First-principles data

ordered Cd$_{0.25}$Zn$_{0.75}$In$_{0.5}$Al$_{0.5}$AsS (P1) by DFT (LDA) → formation energy -0.54 eV per atom
CoNi$_4$Be$_2$Bi (P4/nmm) by DFT (r2SCAN) → formation energy -0.14 eV per atom